Computed values

When substitutional P on the Sb site at the Ga-core 90° Shockley partial in GaSb (F-43m, No. 216) (Burgers vector 1/6⟨112⟩, line along ⟨110⟩, glide plane (111), core structure: glide set, with the double-period reconstruction, one defect per 17.3 Å of line) is calculated with dielectric-dependent r²SCAN hybrid on r²SCAN geometries (remark: the same calculation in r2SCAN missed its lab check in Si; an electronic state is unsure), the binding energy to the dislocation in charge state 0 (positive = attractive) is 0.27 eV.

When F incorporated on the O sublattice next to Y incorporated on the Zr sublattice (F<sub>O</sub>–Y<sub>Zr</sub>) in monoclinic ZrO<sub>2</sub> (charge -1, spin 1/2, on the O site with 3 Zr at a mean 2.09 Å, about C1 symmetry, nucleus: F with 2 Zr at 2.18 to 2.24 Å, 1 Y at 2.24 Å and 1 O at 2.51 Å, part of the defect, 2.18 Å from the atom with the most spin) is calculated with r²SCAN on HSE06 geometries (remark: in a test radical the isotropic part was over 25% off the all-electron value), the isotropic ¹⁹F hyperfine coupling constant is 11.1 MHz and the ¹⁹F dipolar hyperfine coupling T (A∥ = A<sub>iso</sub> + 2T) is 6.97 MHz.

We ran r²SCAN+rVV10 on a single Cr adatom on Ir(100) (remark: this method missed its lab check on barriers; functionals disagree on its spin) and found that its hopping diffusion barrier E<sub>hop</sub> along the lowest-barrier direction is 0.774 eV.

When the reaction La-O + H2 → La-H + H-O of one molecule with one La-O bond in amorphous phase of La<sub>2</sub>O<sub>3</sub> (at one representative 2.31 Å La–O bond, attacked La coordinated by 5 O, leaving O by 4 La at 98°, 103° and 124° to that bond) is calculated with r²SCAN+rVV10 (remark: this method missed its lab check on reaction energies; a learned potential made the glass; other bonds change too; the search is unsure in glasses with a metal; the attacked bond doesn't fully break), the E(product) − E(empty glass) − E(free molecule) is 0.41 eV.

When one Ne atom in amorphous phase of Zr<sub>2</sub>Al<sub>2</sub>O<sub>7</sub> (lowest-energy solute site in one amorphous cell, centred 2.55 Å from the nearest atom of the solute-free host, minimum solute–host separation r(Ne–O) = 2.59 Å) is calculated with rev-vdW-DF2 on r²SCAN+rVV10 geometries (remark: not checked against measurements; a learned potential made the glass), the incorporation energy E<sub>inc</sub> (free-gas reference, negative means bound) is 0.32 eV.

When Be incorporated on the B sublattice next to C incorporated on the N sublattice (Be<sub>B</sub>–C<sub>N</sub>) in hexagonal BN (at the measured lattice, charge +1, spin 1/2, about Cs symmetry, nucleus: N with 3 B at 1.44 to 1.45 Å, 2.48 Å from the atom with the most spin, mean of 2 alike) is calculated with DD-PBE0 on HSE06 geometries, the isotropic part of the nitrogen-14 hyperfine tensor is 3.66 MHz, the ¹⁴N dipolar HFCC A<sub>dip</sub> (A∥ = A<sub>iso</sub> + 2A_dip) is 1.57 MHz, the e²Qq/h (¹⁴N) is -0.20 MHz and the integrated spin magnetization in the atom's Voronoi volume is 0.026 electrons.

We ran r2SCAN on P incorporated on the N sublattice (P<sub>N</sub>) in w-AlN (spin magnetic moments of 0 and 1 μB in charge states +2 and +1, respectively, metastable in charge state +2) (remark: one charge would lose its carrier to a band; one vibration describes it poorly; from an extrapolated curve; such values missed their lab check) and found that its Huang–Rhys factor S for relaxation in charge state +2 from the geometry of charge state +1 is 12.

We ran r²SCAN+rVV10 on Ti-substituted Hf<sub>0.5</sub>Zr<sub>0.5</sub>O<sub>2</sub> with the tetragonal P42/nmc structure and an Ti cation fraction of 12.5% (coherent with the (001) plane of the polar phase at 0% biaxial strain, in its own most stable orientation, one SQS supercell (Hf<sub>14</sub>Zr<sub>14</sub>Ti<sub>4</sub>O<sub>64</sub>)) (remark: this method missed its lab check; the tetragonal cell is distorted, and is tetragonal only on average) and found that its ΔE vs. polar Pca21 film is 25.9 meV per formula unit.

We ran DD-PBE0 on HSE06 geometries on Br incorporated on the O sublattice (Br<sub>O</sub>) in c-In<sub>2</sub>O<sub>3</sub> (charge +2, spin 1/2, about C1 symmetry, nucleus: In with 6 O at 2.08 to 2.30 Å, 2.3 Å from the atom with the most spin) and found that its indium-115 quadrupole coupling constant eQV_zz/h is 153 MHz and its integrated spin magnetization in the atom's Voronoi volume is 0.000 electrons.

We ran HSE06 on Al incorporated on the Hf sublattice next to F incorporated on the O sublattice (Al<sub>Hf</sub>–F<sub>O</sub>) in HfZrO<sub>4</sub> (Pc, No. 7) (polar orthorhombic phase, Hf and Zr in alternate (001) planes, charge +1, spin 1/2, on the O site with 2 Hf and 1 Zr at a mean 2.11 Å, about C1 symmetry, nucleus: O with 2 Zr at 2.04 to 2.16 Å and 1 Hf at 2.05 Å, 2.7 Å from the atom with the most spin) (remark: a lower, rearranged state exists) and found that its ¹⁷O isotropic hyperfine coupling constant is -12.2 MHz, its anisotropic ¹⁷O hyperfine coupling constant b (A∥ = a + 2b) is -7.05 MHz, its ¹⁷O quadrupole coupling constant is -1.42 MHz, its asymmetry parameter η is 0.38, its integrated spin magnetization in the atom's Voronoi volume is 0.039 electrons and its s-projected spin magnetization within the atom's PAW sphere is 0.002 electrons.

We ran PBEsol ΔSCF on HSE06 geometries on a Zn atom (bonded to 3 O at 1.89 to 1.96 Å; 2.5 Å from the defect's centre; 3.1 Å into the amorphous InGaZn4O7 from the interface) at an O vacancy (charge +2; 2.2 Å into the amorphous InGaZn4O7 from the interface) in a stack of amorphous Al2O3 on amorphous InGaZn4O7 (remark: atoms' shifts narrowly missed their lab check; one small model of the interface) and found that its Zn 2p chemical shift relative to the same atom in the absence of the defect is 1.21 eV, its initial-state Zn 2p binding energy shift relative to the same atom in the defect-free structure is 1.44 eV and its final-state contribution to the Zn 2p core-level shift relative to the same atom without the defect is -0.23 eV.

When F incorporated on the O sublattice next to F incorporated on the O sublattice (F<sub>O</sub>–F<sub>O</sub>) in zircon-type ZrSiO<sub>4</sub> (charge +1, spin 1/2, about C2 symmetry, nucleus: O with 1 Si at 1.63 Å and 2 Zr at 2.14 to 2.25 Å, 4.28 Å from the atom with the most spin, mean of 2 alike) is calculated with r²SCAN on HSE06 geometries (remark: this charge is never the stable one; in a test radical the isotropic part was over 25% off the all-electron value), the ¹⁷O isotropic hyperfine coupling constant is -1.37 MHz and the anisotropic ¹⁷O hyperfine coupling constant b (A∥ = a + 2b) is -0.11 MHz.

We ran r²SCAN+rVV10 on a shorted capacitor of polar (Pca21) Hf0.5Zr0.5O2 (001) between W(110) electrodes (8 cation planes thick, ordered alloy, bcc W strained to fit the film, abrupt single-domain model, polarization counted from cubic fluorite, with Mg in place of all the outermost cations and 1 O removed for each outermost cation at its top interface, polarized toward the top interface, planes counted from the interface that the polarization points away from) (remark: not checked against measurements; the film became distorted at an interface) and found that its electronic density of states D(E<sub>F</sub>) in cation layer 1 is 0.093 per eV per cation, its electronic density of states D(E<sub>F</sub>) in cation layer 2 is 0.0050 per eV per cation, its electronic density of states D(E<sub>F</sub>) in cation layer 3 is 0.00024 per eV per cation, its electronic density of states D(E<sub>F</sub>) in cation layer 4 is 2.2e-05 per eV per cation, its electronic density of states D(E<sub>F</sub>) in cation layer 5 is 5.7e-05 per eV per cation and its electronic density of states D(E<sub>F</sub>) in cation layer 6 is 0.00060 per eV per cation.

When a surface Al atom (bonded to 5 O; 1.5 Å below the adsorbate-free surface's top heavy atom) beside the adsorbed product of the step BCl3 → BCl2* + Cl* on bare alpha-Al<sub>2</sub>O<sub>3</sub> (0001) (θ = 0.73 nm⁻²) is calculated with r²SCAN on r²SCAN+rVV10 geometries (remark: the product may have lower forms), the Bader charge on Al in the ground state is 2.50 e and the Bader charge on Al in the core-hole state, including the charge of the hole is 2.96 e.

We ran r2SCAN on an O atom (bonded to 3 In and 1 Zn; 3.58 Å from the defect) at interstitial H (charge -1; as H on metal; nearest metals In at 1.8 Å, Zn at 2.7 Å, In at 2.8 Å, Zn at 2.9 Å and Zn at 2.9 Å) in amorphous ternary oxide containing indium and zinc in a mole ratio of 1 to 5 (remark: such values missed their lab check; a learned potential made the glass; usually not the lowest form at this charge; includes a lasting rearrangement of the glass) and found that its ¹⁷O C_Q is 2.70 MHz and its electric field gradient asymmetry parameter is 0.58.

We ran BEEF-vdW on rev-vdW-DF2 geometries on an ordered monolayer of the amine C8H19N (R-NH2 → RNH2*, R = octyl) on unmodified TiC (100) surface (4.29 molecules/nm², 2 per cell) (remark: this kind of calculation missed its lab check; such changes were mostly too negative) and found that its work function shift relative to the uncoated surface is -2.12 eV.

We ran HSE06 on Be on Si's site next to Ti on Si's site in 4H-SiC (P63mc) (4H polytype, charge -1, spin 1/2, on the hexagonal site of Si and the quasi-cubic site of Si, about C1 symmetry) and found that its integrated spin density summed over all Be sites is 0.06 electrons, its integrated spin density summed over all C sites is 0.89 electrons, its integrated spin density summed over all Si sites is 0.04 electrons and its integrated spin density summed over all Ti sites is 0.01 electrons.

When the breaking of the Ga-As bond in a cluster model of GaAs, Ga(OH)<sub>2</sub>(H<sub>2</sub>O)-AsH<sub>2</sub>, on reaction with HF in the aqueous phase (no further explicit waters, etchant at 1 mol/L, a path on which the metal first binds the new group) is calculated with r²SCAN-D4/SMD//B3LYP-D4 (remark: this method missed its lab check; in ωB97M-V/SMD it lies below a neighboring minimum, so is no barrier from that side; the vibrations don't confirm a saddle; includes the metal's uptake of water; the metal may hold too few waters), the G(TS3, Ga-As breaking) − ΣG(isolated reactants) at 25 °C is -18.5 kJ/mol.

We ran TASK on Mg substituting for Ga near the a-HfO<sub>2</sub>/a-InGa<sub>3</sub>Zn<sub>2</sub>O<sub>8</sub> interface (0.5 Å from interface 2 in a-InGa<sub>3</sub>Zn<sub>2</sub>O<sub>8</sub>, coordinated by 4 O) (remark: one site in one model; shallow levels aren't counted) and found that its q(E<sub>F</sub> = E<sub>VBM</sub>), a-InGa<sub>3</sub>Zn<sub>2</sub>O<sub>8</sub> is 1 e and its charge state of lowest formation energy at the conduction band minimum of amorphous InGa<sub>3</sub>Zn<sub>2</sub>O<sub>8</sub> is -1 e.

When inward diffusion of O at the Sc-terminated ScSi(010) surface (axes c < a < b, the most weakly bound atom of an adsorbed layer of 5.2 O atoms/nm² (3 per cell), with the others left on the surface, from its most stable site on the surface to that up to 2.15 Å deep) is calculated with RPBE on rescaled rev-vdW-DF2 geometries (remark: not checked against measurements), the energy barrier for the entire pathway, neglecting zero-point vibrational energy is 1.21 eV.

We ran RPBE//rev-vdW-DF2 on the dissociation of adsorbed Al(CH<sub>3</sub>)<sub>2</sub>Cl into adsorbed Al(CH<sub>3</sub>)<sub>2</sub> and Cl on PF<sub>3</sub>-precovered Al/Ir-terminated IrAl(110) (2.9 PF<sub>3</sub>/nm²) (periodic surface cell of 1.02 square nanometres) (remark: no saddle was found on the path; the clean surface's value is doubtful) and found that its change in energy of the proposed path's highest point on going from the clean to the covered surface, both measured from the gas is 0.72 eV.

We ran PBEsol on an isolated O adatom on Au(100) (remark: not checked against measurements) and found that its adatom adsorption energy, E<sub>ads</sub> = E(slab+atom) − E(slab) − E(atom) is -3.424 eV.

When the band of the Si-O stretch of O bonded to Mo and Si (mixed with the Mo-O stretch of O bonded to Mo and Si; one mode per cell) at the reacting site after the step O-Mo(NMe2)3* → O-MoH(NMe2)2* + MeN=CH2 (earlier: Mo(NMe2)4 binds at O-H and loses NMe2 as HNMe2) on (101)-oriented alpha-cristobalite SiO<sub>2</sub> with 4.9 Q3 Si-OH surface sites per nm² (slab model with a cell area of 1.6 nm²) is calculated with PBEsol (remark: not checked against measurements; the product may have lower forms), the per-cell infrared absorption intensity for light polarized normal to the surface is 370 km/mol.

When an ordered monolayer of the carboxylic acid C9H18O2 (R-COOH → RCOO* + H*, R = octyl, H* on a surface anion) on rutile SnO<sub>2</sub>, clean (110) surface (3.11 molecules/nm², 2 per cell) is calculated with optB88-vdW on rev-vdW-DF2 geometries (remark: this kind of calculation missed its lab check; sensitive to the slab's thickness; such changes were mostly too negative), the coating-induced work function change Δφ from the vacuum level shift under flat-band conditions is -1.77 eV.

We ran transition-state theory on ωB97M-V//r²SCAN+rVV10 on the reaction Zn(CH3)2(g) → ZnCH3* + CH3* (dissociative adsorption; ZnCH3 goes to the As atom and CH3 to the In atom) at two bonded surface atoms (bare In and bare As) on unpassivated clean InAs(110) surface (1.57 nm² simulation cell) (remark: r2SCAN+rVV10 missed its lab check on barriers) and found that its lg(r/s⁻¹) per free surface site, gas → TS, 1 Torr, 400 °C is 3.9, its lg(r/s⁻¹) per free surface site, gas → TS, 1 Torr, 550 °C is 3.6, its lg(r/s⁻¹) per free surface site, gas → TS, 1 Torr, 700 °C is 3.4, its lg(k/s⁻¹), adsorbed state → TS, at 400 °C is 8.9, its lg(k/s⁻¹), adsorbed state → TS, at 550 °C is 9.6 and its lg(k/s⁻¹), adsorbed state → TS, at 700 °C is 10.1.

When Co on W's site at the ⟨100⟩ edge dislocation in W (Im-3m) (Burgers vector ⟨100⟩, line along ⟨011⟩, glide plane (011), one defect per 8.9 Å of line) is calculated with PBEsol, the shortest interatomic distance to Co at the core is 2.45 Å, the q_Löwdin(Co) at the dislocation core is 0.38 e, the distance of the lowest-energy site from the dislocation core centre is 1.8 Å and the excess Voronoi volume of the lowest-energy site, evaluated in the undecorated dislocation core is -5.7 %.

We ran r²SCAN+rVV10 on the band of the less bonded N-H stretch of hydrogen-bonded NH2 bonded to Hf and Si (one mode per cell) at the reacting site before the step N-HfCl3* + N2H4 → N-HfCl2(NHNH2)* + HCl (earlier: HfCl4 binds at N-H and loses Cl as HCl) on (0001)-oriented β-Si<sub>3</sub>N<sub>4</sub> with 6.0 NH<sub>2</sub> and 6.0 NH surface species per nm² (slab model with a cell area of 1.5 nm²) (remark: such values missed their lab check in r2SCAN+rVV10; rough for a hydrogen-bonded group) and found that its 0→1 transition wavenumber (Morse oscillator estimate) is 3313 1/cm.

When the reaction Rh(hfac)* → Rh* + hfac* on Rh(100) (hfac: hexafluoroacetylacetonate) is calculated with rev-vdW-DF2 (remark: this method missed its lab check; a bond is so stretched that an adsorbate may be little more than its pieces), the activation energy from the adsorbed reactant is 0.33 eV.

When a surface Mo atom (bonded to 10 Mo, and to F and Ta of the adsorbate; level with the adsorbate-free surface's top heavy atom) beside intact adsorbed TaF5 on adsorbate-free Mo (110) facet (θ = 0.89 nm⁻²) is calculated with r²SCAN ΔSCF on r²SCAN+rVV10 geometries (remark: its lab check passed, but had no case like this; partly dissociated, with a bond stretched by over 18%), the Mo 3d5/2 core-level binding energy relative to E<sub>F</sub> (calibrated against one experimental peak) is 227.64 eV, the Mo 3d5/2 binding energy shift relative to the substrate peak is -0.26 eV, the initial-state component of the Mo 3d5/2 binding energy shift with respect to the substrate line is -0.25 eV and the Mo 3d5/2 final-state shift vs. the substrate line is -0.01 eV.

We ran HSE06 ΔSCF on r²SCAN geometries on Al incorporated on the Hf sublattice next to Ba incorporated on the Hf sublattice (Al<sub>Hf</sub>–Ba<sub>Hf</sub>) in monoclinic HfO<sub>2</sub> (P2<sub>1</sub>/c, No. 14) (charge -3, atom: O with 1 Al at 1.78 Å, 1 Hf at 2.01 Å and 1 Ba at 2.43 Å, 1.8 Å from the defect) (remark: such values missed their lab check) and found that its O 1s binding energy shift with respect to the corresponding site in the pristine bulk is -1.59 eV and its O 1s core-level binding energy shift relative to the average over O sites in the perfect crystal is -1.85 eV.

We ran HSE06 on P on Ge's site next to Sb on Si's site in zinc-blende SiGe (F-43m) (an ordered alloy, charge +1, spin 1/2, about C3v symmetry, nucleus: Sb with 3 Ge at 2.61 Å and 1 P at 2.76 Å, part of the defect, 2.76 Å from the atom with the most spin) (remark: the isotropic part lacks core polarization) and found that its ¹²¹Sb HFC tensor principal value closest to zero is 2910 MHz, its A(¹²¹Sb) principal value (second largest in magnitude) is 2910 MHz and its ¹²¹Sb A-tensor eigenvalue with the largest absolute value is 3287 MHz.

We ran ωB97X-D3(BJ) on the gas-phase adduct of W(NH<sub>2</sub>)F<sub>5</sub> with NH<sub>3</sub> preceding protonolysis to W(NH<sub>2</sub>)<sub>2</sub>F<sub>4</sub> and HF (spin multiplicity 1) and found that its H–F distance (bond formed in the reaction) is 2.20 Å and its Mayer bond order of the new H–F bond made by the reaction is 0.00.